Computed values

PET-MAD-S 1.6 (machine-learned potential) predicts that cubic calcium metagermanate perovskite has a lowest zone-center optical phonon frequency (negative if imaginary) of 139.2 cm⁻¹.
PBEsol predicts that rhombohedral RbNCO (space group R3m) has a lowest zone-center optical phonon frequency (negative if imaginary) of 103.4 cm⁻¹, an average ε∞ of 2.075, a directionally averaged long-wavelength refractive index of 1.441 and a double refraction (ne − no) of 0.216.
HSE06 gives rhombohedral Pb4SSe2Te (space group R3m) (ε_biax = +3% in the (11-20) plane, all other strains zero) a lowest zone-center optical phonon frequency (negative if imaginary) of 30.15 cm⁻¹.
HSE06 predicts that hexagonal YAu5 (space group P-62m) has a lowest zone-center optical phonon frequency (negative if imaginary) of 42.67 cm⁻¹.
BLYP gives tetragonal hafnium monosulfide (space group I41md) a lowest zone-center optical phonon frequency (negative if imaginary) of 111.2 cm⁻¹.
r2SCAN gives monoclinic PbCd3S4 (space group Cm) a lowest zone-center optical phonon frequency (negative if imaginary) of 32.90 cm⁻¹.
PET-MAD-S 1.6+D3(BJ) (machine-learned potential) predicts that tetragonal AgCuHgGeSe4 (space group I-4) (+0.5% (100) biaxial strain) has a lowest zone-center optical phonon frequency (negative if imaginary) of 18.56 cm⁻¹.
PET-OMAD-S (machine-learned potential) gives tetragonal TiIrRhIn (space group I-4m2) (ε_biax = +1% in the (001) plane, all other strains zero) a lowest zone-center optical phonon frequency (negative if imaginary) of 131.6 cm⁻¹.